Simulation summary

PBEsol on HSE06 geometries gives W on Hf's site in HfO2 (space group Pca21) (charge -3, spin 1/2, about C1 symmetry, nucleus: Hf with 8 O at 2.03 to 2.86 Å, 3.7 Å from the atom with the most spin) (remark: the electron may be partly the host's own) an atomic spin population (Voronoi partitioning) of 0.006 electrons.

r2SCAN on HSE06 geometries gives the (Si_C + Ga_Si) complex in 4H-SiC (space group P6_3mc) (4H polytype, charge 0, spin 1/2, on the hexagonal site of Si and the quasi-cubic site of C, about Cs symmetry, nucleus: C with 3 Si at 1.85 to 1.86 Å and 1 Ga at 1.95 Å, 3.28 Å from the atom with the most spin) an atomic spin population (Voronoi partitioning) of 0.041 electrons.